DFT results

compound; symmetry; system; functional; result
Sc3GaN4; Cmmm; -0.5% biaxial strain in the (010) plane; PBEsol; "energy difference ΔE with respect to the unstrained lattice 0.754 meV atom⁻¹; mean biaxial stress (tension positive) -2.063 GPa"
TeSe3O; P1; +2% biaxial strain in the (010) plane; r²SCAN+D3(BJ)-ATM; "energy difference ΔE with respect to the unstrained lattice 1.187 meV atom⁻¹; mean biaxial stress (tension positive) 0.333 GPa"
SnTe; R-3m, no. 166; biaxially strained by +0.75% in the (0001) plane; optB88-vdW; "energy difference ΔE with respect to the unstrained lattice 0.729 meV atom⁻¹; mean biaxial stress (tension positive) 0.430 GPa"
Ge2Sn4Se5Te; P3m1, no. 156; ε_biax = -1.5% in the (11-20) plane, all other strains zero; N12; "energy difference ΔE with respect to the unstrained lattice 3.549 meV atom⁻¹; mean biaxial stress (tension positive) -1.279 GPa"
Cd2SnSiP4; I-4, no. 82; biaxially strained by -1.2% in the (110) plane; PET-OMat-S (machine-learned potential); "energy difference ΔE with respect to the unstrained lattice 2.586 meV atom⁻¹; mean biaxial stress (tension positive) -1.490 GPa"
BaMgIn3; I-4m2, no. 119; ε_biax = +1% in the (001) plane, all other strains zero; SevenNet-0 (machine-learned potential); "energy difference ΔE with respect to the unstrained lattice 1.356 meV atom⁻¹; mean biaxial stress (tension positive) 0.708 GPa"
ScInAl2N4; R-3m, no. 166; ε_biax = -3.6% in the (0001) plane, all other strains zero; LDA; "energy difference ΔE with respect to the unstrained lattice 53.30 meV atom⁻¹; mean biaxial stress (tension positive) -25.72 GPa"
HgTe; F-43m; +3% uniaxial strain along [111]; r2SCAN; "energy difference ΔE with respect to the unstrained lattice 5.086 meV atom⁻¹; σ (uniaxial, tension positive) 1.578 GPa"